{"formula": "amorphous InGaZnO4 (cooled at 270 K/ps)", "case": "O atom (bonded to 2 In, 1 Ga and 1 Zn; 2.80 Å from the defect) at an O vacancy holding one H (charge -1; as H on metal; the missing O was bonded to 2 In and 2 Zn; nearest metals Zn at 1.9 Å, In at 2.0 Å, In at 2.5 Å, Zn at 2.8 Å and In at 3.5 Å)", "xc": "LAK on r2SCAN geometries", "remark": "such values missed their lab check; a learned potential made the glass; metals trap two of the electrons, and in HSE06 such forms are almost never as stable as charge +1; includes a lasting rearrangement of the glass; the sign means little, as η is near 1", "¹⁷O quadrupolar coupling constant C_Q [MHz]": 2.38}